Computed values

According to DFT-HSE06, Pt2CoAl3 [P4/mmm] has a calculated band gap of 0.0 eV.

According to DFT-HSE06, RuPbO₃ [Pnma, orthorhombic] (at 8 GPa) has a calculated band gap of 0.0 eV.